First-principles data

a-SiO2 (4.1 OH/nm²), reaction O-H* + Hf(MeCp)2Me2 → O-Hf(MeCp)2Me* + CH4 (Hf(MeCp)2Me2 = dimethylbis(methylcyclopentadienyl)hafnium) at a full inhibitor layer of acetic acid (bound by AcOH + OH* → C2H3O2* + H2O; 3.4 per nm²), less one molecule per cell,, 1.45 nm² periodic slab, gas held at 10 Pa | transition-state theory on optB88-vdW//r2SCAN+rVV10 (remark: not checked against measurements; an unconfirmed saddle; one patch of a glass that a learned potential made; the slab has a lower form; with estimated vibrations) | Arrhenius activation energy of the reaction from the adsorbed state at 250 °C 0.59 eV | decadic logarithm of the rate coefficient in s⁻¹ for reaction out of the adsorbed state at 250 °C 5.5 | log10(k_rev/s⁻¹) at 250 °C -12.5 | log10 of the reaction probability at 250 °C -4.0